## (-111)-oriented monoclinic HfO2 after surface hydroxylation (2.3 × 10¹⁴ terminal and 2.3 × 10¹⁴ bridging OH groups/cm²), C atom (in C10H10ClHf; bonded to H, 2 C and Hf; one of 10 alike) of the adsorbed product of the step O-H* + HfCp2Cl2 → O-Hf(C5H5)2Cl* + HCl, adsorbate coverage of 0.76 per nm²
r2SCAN ΔSCF on r2SCAN+rVV10 geometries results
remark: not checked against measurements; the product may have lower forms
core-level C 1s binding-energy shift (relative to C bonded to H, 2 C and Hf in gaseous HfCp2Cl2): -0.63 eV
initial-state part of the C 1s shift (relative to C bonded to H, 2 C and Hf in gaseous HfCp2Cl2): 0.22 eV
final-state (screening) part of the C 1s shift (relative to C bonded to H, 2 C and Hf in gaseous HfCp2Cl2): -0.85 eV

## gas-phase reaction AlCl3 → AlCl2 + Cl
r2SCAN+rVV10//PBE0-D3(BJ) results
remark: not checked against measurements
reaction enthalpy at 298 K: 474.0 kJ/mol